Calculations on the band of the O-H stretch of weakly hydrogen-bonded OH bonded to Hf and Si (one mode per cell) at the reacting site after the step Ta-O-H* + HfCl4 → Ta-O-HfCl3* + HCl (earlier: TaCl5 binds at O-H and loses Cl as HCl, then H2O replaces the grafted group's Cl with OH, releasing HCl (four times)) on α-cristobalite SiO2(101) slab bearing 4.9 single silanols (≡Si-OH) per square nanometer of surface (1.6 nm² surface cell) with DFT-PBEsol (remark: the product may have lower forms) yield a mean bond distance of the stretching bonds of 0.995 angstrom.